{"formula": "Pd6B", "sg": "C2/c", "case": "neutral B vacancy, 42-atom cell", "xc": "DFT-PBEsol", "density of states within about 0.4 eV of the Fermi energy [states/eV per atom]": 1.133}
{"formula": "hexagonal Ba3ZrRu2O9", "sg": "P6_3/mmc, No. 194", "case": "Pb_Ru, 1/4 substitution", "xc": "DFT-r2SCAN", "density of states within about 0.4 eV of the Fermi energy [states/eV per atom]": 0.438}
{"formula": "trigonal FeCoNi4", "sg": "P3m1, No. 156", "xc": "DFT-HSE06", "density of states within about 0.4 eV of the Fermi energy [states/eV per atom]": 0.387, "spin polarisation in the vicinity of the Fermi level [%]": -45.21, "largest local magnetic moment (spin contribution) [Bohr magnetons]": 3.171}
{"formula": "monoclinic Pt5PdGe2Si", "sg": "Cm, No. 8", "case": "neutral V_Pt (site 1 of 3), 27 atoms per supercell", "xc": "DFT-r2SCAN", "density of states within about 0.4 eV of the Fermi energy [states/eV per atom]": 0.213}
{"formula": "tetragonal VW3Cr4", "sg": "P4/mmm, No. 123", "xc": "SevenNet-l3i5 (machine-learned potential)", "lowest q = 0 optical phonon frequency ν_opt (minus sign if imaginary) [1/cm]": 72.06}
{"formula": "(100)-oriented monoclinic CsAsF4 surface", "sg": "C2, No. 5", "case": "film 19.0 angstroms in thickness", "xc": "HSEsol+SOC", "electron affinity (EA) [eV]": 1.55}
{"formula": "Sn4GeS5Se5", "sg": "Cm", "xc": "rVV10", "average electron effective mass [m_0]": 0.35}
{"formula": "(110)-oriented tetragonal ordered TiIn0.5Al0.5 surface", "sg": "P4/mmm, No. 123", "case": "film 6.1 angstroms in thickness", "xc": "DFT-r2SCAN", "surface energy σ [J/m²]": 1.59}